| formula | symmetry | case | method | result | observed |
|---|---|---|---|---|---|
| ScYO4 | Cm | - | PBEsol | aggregate shear-wave velocity VS 3.928 km/s; Debye temperature from elastic wave velocities 579.1 K | - |
| ilmenite-type ZnGeO3 | R-3 | - | r2SCAN | ρ_calc 6.264 g/cc; mean NN distance 1.896 Å; a 4.966 Å; lattice parameter c 13.85 Å; average of the 6 shortest interatomic distances from the Ge site 1.902 Å | a = 4.957, c = 13.86 Å (ilmenite type, high-pressure phase) |
| SrGa3Al | I4mm | - | HISS | density of electronic states g(E) within roughly 0.2 eV on either side of the Fermi level 0.162 states/eV per atom | - |
| Cs3KAu2AsP | Pm | -2% equibiaxial strain in (001) | PBEsol | strain-induced change in total energy 1.532 meV/atom; half-trace of the in-plane stress tensor (compression negative) -0.387 GPa | - |